With RPBE//rev-vdW-DF2, we obtain for Al(N(CH3)2)3 adsorbed on Al/Cu-terminated θ-CuAl2(101) (remark: the same calculation in rev-vdW-DF2 missed its lab check on binding energies) a harmonic free energy of adsorption at 10 Pa (200 °C) of 0.77 eV, a harmonic free energy of adsorption at 10 Pa (300 °C) of 1.07 eV and a harmonic free energy of adsorption at 10 Pa (400 °C) of 1.37 eV.